First-principles data

## Hf3Ta2S3Se7 (space group P3m1), I_{Se} defect (site 4 of 7), 1 of 21 replaced
r2SCAN+SOC results
density of electronic states g(E) within roughly 0.4 eV on either side of the Fermi level: 0.355 states/eV per atom

## Hf-Mn-Ga compound Hf2Mn3Ga (space group R-3m), Zr_{Hf} defect, 1 of 8 replaced
HSE12s results
density of electronic states g(E) within roughly 0.4 eV on either side of the Fermi level: 0.523 states/eV per atom

## Sr2NiCu (space group R3m)
r2SCAN+rVV10 results
density of electronic states g(E) within roughly 0.4 eV on either side of the Fermi level: 0.663 states/eV per atom

## Ti6PdIn (space group Pm-3)
r2SCAN-L results
density of electronic states g(E) within roughly 0.4 eV on either side of the Fermi level: 1.295 states/eV per atom

## Nb3WSi2C6 (space group P3m1), Sn_{Si} defect (site 1 of 2), 1 of 6 replaced
hybrid DFT (HSE06) results
density of electronic states g(E) within roughly 0.4 eV on either side of the Fermi level: 0.290 states/eV per atom

## Zr-V-Mo compound ZrV4Mo (space group F-43m), Cr_{V} defect, 1 of 16 replaced
optB86b-vdW results
density of electronic states g(E) within roughly 0.4 eV on either side of the Fermi level: 1.248 states/eV per atom

## palladium indium selenide Pd5InSe (space group P4/mmm), S_{Se} defect, 1 of 4 replaced
hybrid DFT (HSE06) results
density of electronic states g(E) within roughly 0.4 eV on either side of the Fermi level: 0.314 states/eV per atom

## Nb-Ir compound NbIr (space group Pmma), Ti_{Ir} defect (site 1 of 2), 1 of 12 replaced
hybrid DFT (HSE06) results
remark: doubtful: the average over energy may be far from the value at the Fermi level itself, and can even change the other way
density of electronic states g(E) within roughly 0.4 eV on either side of the Fermi level: 0.660 states/eV per atom

## Co-Pt-Ni-Al compound CoPtNi3Al3 (space group P4mm), V_{Co}^0 defect, 32-atom supercell
optB88-vdW results
density of electronic states g(E) within roughly 0.4 eV on either side of the Fermi level: 0.705 states/eV per atom

## Ta2GaC MAX phase, Pb_{Ta} defect, 1 of 16 replaced
rev-vdW-DF2 results
density of electronic states g(E) within roughly 0.4 eV on either side of the Fermi level: 0.381 states/eV per atom

## barium antimonide Ba4Sb3 (space group I-43d)
DFT (r2SCAN) results
density of electronic states g(E) within roughly 0.4 eV on either side of the Fermi level: 0.957 states/eV per atom

## Pt28BiSi41 (space group P-6)
DFT (r2SCAN) results
density of electronic states g(E) within roughly 0.4 eV on either side of the Fermi level: 0.268 states/eV per atom